Simulation summary

| Compound | Space group | System | Theory | Result |
|---|---|---|---|---|
| trigonal PtSnZrS₆ | P3m1, #156 | Ta substitutional on Zr, 1/4 substitution | r²SCAN+D3(BJ)-ATM | substitution energy 2.0 eV |
| monoclinic Cu₄Mg₈Ca | C2/m, #12 | neutral vacancy on the Cu sublattice, supercell size: 26 atoms | DFT (r2SCAN) | mean outward shift of the defect site's first shell of neighbours 0.033 Å; largest shift of a host atom 0.110 Å |